Simulation summary

gaseous RuCl2 by r2SCAN-D4//PBE0-D3(BJ) (remark: spin-orbit coupling is treated only roughly) => energy of the broken-symmetry triplet relative to the quintet 71.0 kJ/mol
amorphous InGaZnO4 with 6.9 OH groups/nm², surface Ga atom (bonded to 4 O, and to O of the adsorbate; 2.3 Å below the adsorbate-free surface's top heavy atom) beside intact adsorbed iPrOH, at a coverage of 0.86/nm² by PBEsol ΔSCF on r2SCAN+rVV10 geometries (remark: its lab check passed, but had no case like this; one small patch, and a learned potential made the glass; the surface is metastable, as it has a lower form) => Ga 2p3/2 relative binding energy (substrate line set to zero) 0.53 eV